Calculated properties

- non-crystalline InGaZnO4, In atom (neighbours O at 2.05, 2.12, 2.14 and 2.22 Å; nearest metal Zn at 3.01 Å; 1.94 Å from the defect) with the most spin in its sphere at an O vacancy (charge +1; the missing O was bonded to 3 In; nearest metals In at 1.9 Å, In at 2.0 Å, In at 2.2 Å, Zn at 3.1 Å and In at 3.2 Å): LAK on r2SCAN geometries (remark: not checked against measurements; a learned potential made the glass; it may ionize in a larger cell; the isotropic part lacks core polarization; this form is never the stable one in HSE06) ¹¹⁵In isotropic hyperfine coupling constant 2950 MHz, smallest-magnitude eigenvalue of the In-115 hyperfine matrix 2876 MHz, ¹¹⁵In A-tensor principal value (middle by absolute value) 2882 MHz, largest-magnitude eigenvalue of the In-115 hyperfine matrix 3091 MHz
- splitting of CHCHO* into co-products HCO* and CH* on the (0001) face of ruthenium: harmonic transition-state theory on rev-vdW-DF2 (remark: this method missed its lab check on barriers) log10 of the forward rate constant in s⁻¹ at 200 °C 8.5, log10 of the forward rate constant in s⁻¹ at 300 °C 9.2, log10 of the forward rate constant in s⁻¹ at 400 °C 9.7, log10 of the reverse rate constant in s⁻¹ at 300 °C, per site at unit coverages 6.8